DFT results

TASK run on near-interface V_N, Si₃N₄ on the polar faces of Al₀.₂₅Ga₀.₇₅N, 1.4 Å deep in a-Si₃N₄ on N-face Al₀.₂₅Ga₀.₇₅N (0001̄), interface 2, 3 Si neighbours (remark: one site in one model; a metastable level in HSE06; not converged with the cell's size; the same calculation in HSE06 missed its lab check) finished: defect transition level (0/-1) above E_V of Al₀.₂₅Ga₀.₇₅N = 1.96 eV
HSE06 run on Ba₃Sn₅ (space group Cmcm), geometry optimized at the r²SCAN level, axis convention b < a < c finished: Sharvin conductance per unit area through the (111) plane = 0.186 ×10¹⁵ S/m²
r2SCAN run on InGaZnO₄ (amorphous, low density, 5.24 g/cm³), In atom (neighbours O at 2.05, 2.09, 2.10 and 2.16 Å; H at 1.97 Å; nearest metal Ga at 2.94 Å; 1.97 Å from the defect) at an O vacancy holding one H (charge 0; as H on metal; the missing O was bonded to 1 Ga and 2 Zn; nearest metals Ga at 1.7 Å, Zn at 1.8 Å, Zn at 1.8 Å, In at 3.1 Å and Zn at 3.5 Å) (remark: not checked against measurements; a learned potential made the glass; it may ionize in a larger cell; this method's Ga and In couplings were 30 to 70% too small in two measured radicals; the isotropic part lacks core polarization; this form is never the stable one in HSE06) finished: isotropic hyperfine parameter a for In-115 = 445 MHz, ¹¹⁵In A-tensor principal value (smallest by absolute value) = 422 MHz, ¹¹⁵In hyperfine interaction along the principal axis of second-strongest coupling = 425 MHz, largest-magnitude eigenvalue of the In-115 hyperfine matrix = 489 MHz
r²SCAN+rVV10//rev-vdW-DF2 run on HCOOH* → HCO* + OH* on Rh(111) (remark: not checked against measurements; the slab's lower magnetic state isn't used) finished: reaction energy at infinite separation of the adsorbed species = -0.22 eV
B3LYP-D4/C-PCM run on transition state 2 of the MoO₂(OH)-OMoO₂OH + H₂PO₄⁻ reaction in aqueous solution (Mo–O scission, cluster model of MoO₃), 3 further explicit waters, etchant at 1 mol/L, a path on which the metal first binds the new group; at this point: Mo-O breaks (remark: the vibrations don't confirm a saddle) finished: r(Mo–O_leaving) = 3.580 Å
r2SCAN run on tetragonal (P42/nmc) ZrO₂ doped with Sn on 3.12% of the cation sites, plus uncompensated vacancies on 1.56% of the O sites, no applied stress, one SQS realization with cell contents Zr₃₁SnO₆₃ (remark: the same calculation in r2SCAN+rVV10 missed its lab check) finished: mean strain-clamped static permittivity, electronic plus ionic = 54.3, smallest principal component of the clamped static dielectric tensor = 19.0, second-largest principal static permittivity at constant strain = 71.8, maximum principal value of the clamped static dielectric tensor (constant strain) = 72.2
ωB97M-V//ωB97X-D3(BJ) run on loss of O⁺ from gas-phase RhO₃⁺ leaving neutral RhO₂ (remark: not checked against measurements; unsure, as CCSD(T) disagrees; the double hybrid and the other functionals disagree; a ground state's spin is unsure; spin-contaminated) finished: D(0 K) = 5.28 eV
LDA on r²SCAN+rVV10 geometries run on substrate-free HfO₂ film 8 cation layers thick, cut parallel to the (110) plane of the tetragonal P42/nmc crystal, orientation given for a 3.6 × 3.6 × 5.2 Å bulk cell, top and bottom each with 2 × (O exchanged for 2 F) per 26 Å² (remark: not checked against measurements; it may have no barrier to the lower form; only metastable) finished: specific surface energy (mean of both faces, relative to the crystal and free HF and H2O at 0 K) = -1.53 J/m^2, energy with respect to the bulk monoclinic (P21/c) phase and isolated HF and H₂O molecules at 0 K = -196.3 meV per cation, oxygen-to-fluorine substitution energy of the bare film per O replaced by 2 F (reactant HF, byproduct H₂O, negative if favorable) = -2.986 eV, magnitude of the vacuum-level step across the film = 0.03 eV
r²SCAN-D4//ωB97X-D3(BJ) run on gaseous TaCl4⁻, triplet, anion of: tantalum tetrachloride (remark: the singlet is spin-contaminated, so the true gap may differ much; a ground state's spin is unsure) finished: triplet-to-singlet electronic energy change = 0.05 eV
HSE06 ΔSCF on r²SCAN+rVV10 geometries run on amorphous Al₂O₃ with 7.2 OH groups/nm², O atom (bonded to C and Hf; accepting an H bond from O; one of 2 alike) of intact adsorbed Hf(OMe)4, θ = 0.90 nm⁻² (remark: its lab check passed, but had no case like this; one small patch, and a learned potential made the glass; the surface is metastable, as it has a lower form; partly dissociated, with a bond stretched by over 18%; a bond of the surface opens) finished: O 1s binding energy (referenced to the vacuum level of the adsorbate-free surface, calibrated to one measured line) = 535.76 eV, ΔE_B(O 1s) relative to the substrate line = -0.23 eV
PBEsol run on C54 TiSi2 (space group Fddd), Sn migration by the vacancy mechanism, path: the lowest for long-range travel along one line, on Ti's site, paired with a vacancy of Ti (remark: a rival form or path lies close; not checked against measurements) finished: activation volume for migration (positive when the barrier increases with pressure) = 8.7 Å3, strain derivative of the migration barrier for biaxial strain in the (001) plane (tensile positive) = -158 meV/%, slope of the hopping barrier versus tensile strain for uniaxial loading along [100] = -67 meV/%
ωB97M-V//PBE0-D3(BJ) run on gas-phase reaction SiH3Cl + NH3 → SiH3(NH2) + HCl (remark: not checked against measurements; the barrier from the reactants' complex may be much higher) finished: single-step enthalpy barrier at 298 K from separated reactants = 55.1 kJ/mol, one-step Gibbs free energy barrier at 298 K and 1 bar relative to the separated reactants = 98 kJ/mol, one-step Gibbs free energy barrier at 500 K and 1 bar relative to the separated reactants = 127 kJ/mol, one-step Gibbs free energy barrier at 700 K and 1 bar relative to the separated reactants = 156 kJ/mol
B2GP-PLYP-D3(BJ)//ωB97X-D3(BJ) run on ion-pair production in the gas phase (e + RuBr(CO)₃ → CO⁺ + RuBr(CO)₂⁻ + e) (remark: not checked against measurements) finished: 0 K thermochemical limit for the reaction = 12.17 eV
LAK on r²SCAN geometries run on amorphous In-Ga-Zn oxide (In:Ga:Zn = 1:1:4), Zn atom (bonded to 4 O; 3.37 Å from the defect) at an O vacancy holding one H (charge +1; as H on metal; the missing O was bonded to 1 Ga and 3 Zn; nearest metals Ga at 1.7 Å, Zn at 1.9 Å, Zn at 2.5 Å, Zn at 2.6 Å and Zn at 3.2 Å) (remark: such values missed their lab check; a learned potential made the glass; includes a lasting rearrangement of the glass; the sign means little, as η is near 1) finished: ⁶⁷Zn C_Q = -15.8 MHz
r²SCAN with HSE06 band edges run on diamond (carbon), Se on a lattice site (SeC) (remark: an unsure finite-size correction; such peaks were too low in GaN) finished: peak photon energy emitted if hole capture by the +1 charge state is radiative = 2.21 eV
optB88-vdW//rev-vdW-DF2 run on SiH₂I₂ adspecies on the Si-terminated (011) surface of IrSi (cell axes b < a < c) (remark: the same calculation in rev-vdW-DF2 missed its lab check; some starts fell apart, so it may be short-lived) finished: adsorbate binding energy (negative = attractive) = -0.80 eV, E_f [HI(g)/SiH₄(g)/H₂(g) reference] = -2.16 eV
r²SCAN-D4//PBE0-D3(BJ) run on gaseous NiCl2, N₂ bath gas at 100 Pa, reactant at 10 Pa (remark: not checked against measurements; a ground state's spin is unsure) finished: base-10 logarithm of the equilibrium fraction of formula units that are monomeric at 100 °C = -3.4, base-10 logarithm of the equilibrium fraction of formula units that are monomeric at 200 °C = -1.5, base-10 logarithm of the equilibrium fraction of formula units that are monomeric at 300 °C = -0.3, base-10 logarithm of the equilibrium fraction of formula units that are monomeric at 400 °C = 0.0
LAK ΔSCF on r²SCAN geometries run on amorphous multicomponent oxide with In, Ga and Zn cations in a mole ratio of 3:1:2, Ga atom (with a share of the trapped electrons; neighbours O at 1.88, 1.89 and 1.94 Å; nearest metal Zn at 2.75 Å; 1.46 Å from the defect) at an O vacancy (charge 0; the missing O was bonded to 2 In, 1 Ga and 1 Zn; nearest metals Ga at 1.5 Å, In at 1.9 Å, Zn at 2.0 Å, In at 2.6 Å and Ga at 3.0 Å) (remark: not checked against measurements; a learned potential made the glass) finished: Ga 2p core-level binding energy shift relative to the Ga average in the defect-free film = -0.50 eV
r²SCAN+rVV10 run on polar o-phase (Pca21) ZrO₂ (011) film with 8 layers of metal ions and vacuum on both sides, ε_biaxial = +3%, 1 OH⁻(ads) on P+ and 1 H⁺(ads) on P− per cell of area 40 Å², polar axis ∥ [001] (remark: not checked against measurements; includes the effect of the field from its faces' net charge; rough, as the bare film leaves this phase) finished: total-energy change per pair of compensating surface charges, relative to the bare film, with H₂O consumed (negative if favored) = -1.067 eV
PBE0-D3(BJ)//ωB97X-D3(BJ) run on gas-phase ion-pair formation e⁻ + SiMe3(OiPr) → SiMe2(OiPr)⁺ + CH3⁻ + e⁻ (remark: not checked against measurements) finished: 0 K thermochemical limit for the reaction = 9.76 eV
RPBE + transition-state theory with a kT/h prefactor run on a Si dangling bond (backed by two Si and one O) near the interface of SiO2 on Si0.75Ge0.25(001) strained to Si, 0.7 Å into the Si0.75Ge0.25 from interface 2, total charge 0, reaction: Si-H → H in one of that atom's back bonds (remark: one path at one site in one model; the same calculation in HSE06 missed its lab check) finished: log10 of the forward rate constant (s⁻¹) from the ZPE-corrected barrier at 125 °C = -8.1, log10 of the forward rate constant (s⁻¹) from the ZPE-corrected barrier at 400 °C = 0.7
ωB97M-V/SMD//B3LYP-D4 run on the aqueous reaction CH3C(O)OOH + Ge(OH)(SiH3)3 → CH3COOH + Ge(OH)(SiH3)2(OSiH3), undissociated molecules at 1 mol/L in pure water, no explicit solvent (remark: checked against only a few measurements) finished: change in Gibbs energy on reaction at 25 °C = -444.1 kJ/mol, Δ_rE (electronic) = -450.5 kJ/mol
LC-ωPBE-D3(BJ)/SMD//B3LYP-D4 run on HCl-mediated In–Sb bond scission in the InSb model cluster InCl₂(H₂O)-SbH₂ in water, 1 M pre-complexed etchant, +3 explicit H2O, new metal-ligand bond forms first (remark: this method missed its lab check; the change with temperature is unreliable; the metal has fewer neighbors than in many solids, so may react far more easily than its film; the metal may hold too few waters; ωB97M-V's barriers on metals are below measured ones) finished: base-10 logarithm of the per-bond Eyring rate in s⁻¹ at 80 °C and a pre-associated etchant concentration of 1 mol L⁻¹ = 3.5
ωB97M-V without VV10//ωB97X-D3(BJ) run on gaseous YO(OH), name: hydroxooxoyttrium (remark: not checked against measurements) finished: electronic contribution to the mean static polarizability = 6.28 Å3